Computed values

monoclinic Ga2AgRh3 in P2/m, #10 was studied in DFT (PBEsol) (remark: doubtful: it relaxed to a cell whose proportions differ from the given one's by over 8%), where its lowest optical phonon at the zone centre (negative if imaginary) equals 43.24 cm⁻¹.